AuNaTe in Cmme / r2SCAN meta-GGA / theoretical energy gap 1.68 eV
CdHg4Mg4Na2 in Ibam / r2SCAN meta-GGA / theoretical energy gap 0.00 eV